RPBE//r2SCAN+rVV10 gives the reaction Ge-H* + TiCl4 → Ge-Cl* + TiHCl3 (ligand's swap with surface hydrogen) on dimerized Ge(100)-(2×1), θ(H) = 1 ML, one H on every dimer atom (1.28 nm² cell) (remark: not checked against measurements) an E_a from the adsorbed state of 0.96 eV, an E_TS relative to separated reactants of 1.47 eV, a backward barrier from the adsorbed products of 0.14 eV and an overall activation energy, largest rise from any state to a later one, with desorption included of 1.47 eV.
HSE06-D3(BJ)//r2SCAN+rVV10 gives the reaction N-H* + Pt(MeCp)Me3 → N-Pt(MeCp)Me2* + CH4 (first ligand exchange) on β-Si3N4(0001) functionalized with 6.0 NH2 and 6.0 NH per square nanometer (1.50 nm² cell) (remark: r2SCAN+rVV10 missed its lab check on barriers) an activation energy E_a measured from the adsorbed state of 2.13 eV, a TS energy relative to isolated reactants of 1.43 eV, a backward activation energy from the adsorbed product complex of 1.26 eV and an overall activation energy (maximum energy increase from any state to any later state, including desorption) of 2.13 eV.